CaTiP₂O₈ (space group C2/m, #12) / CAM-B3LYP / calculated band gap 7.3 eV
Nb₅Se₄ (space group I4/m, #87), +2.25% shear strain between [001] and [100] / GFN1-xTB (tight binding) / density of states within about 0.2 eV of the Fermi level 1.268 states/eV per atom / energy relative to the unstrained cell 1.170 meV/atom / shear stress 0.822 GPa
Rb2Au2SeS5 (space group C2) / HSE06 hybrid DFT / calculated band gap 2.8 eV
IrAlCoCu (space group P3m1, #156) / SevenNet-l3i5 (machine-learned potential) / shear modulus (Hill average) 67.10 GPa / Young's modulus (Hill average) 180.0 GPa / elastic constant C11 316.3 GPa / elastic constant C12 167.9 GPa / elastic constant C13 112.8 GPa / elastic constant C33 288.9 GPa
ScGaWO6 (space group P-31c) / DFT-LDA (remark: doubtful) / hole mass (harmonic mean over directions) 2.678 m_e
Cd5Mg3S7Te (space group Cm) / DFT (PBEsol) / hole mass (harmonic mean over directions) 0.469 m_e / median energy of the optical transitions 5.578 eV
Al2Ga3N3As2 (space group C2), +1.5% biaxial strain in the (001) plane / HSE06 hybrid DFT / calculated band gap 2.0 eV
MnRh2Sb (space group I4/mmm) / OFR2 / density of states within about 0.2 eV of the Fermi level 0.344 states/eV per atom / mean Fermi velocity 5.654 10⁵ m/s / spin polarisation near the Fermi level 9.02 % / largest spin moment on one atom 3.731 μB